DFT results

ZnS(001) contacted by V was studied in r2SCAN meta-GGA, where its interface energy per unit area equals -0.0444 J/m2.

Within r2SCAN meta-GGA, Si(001) contacted by V is found to have an interface energy per unit area of 0.128 J/m2.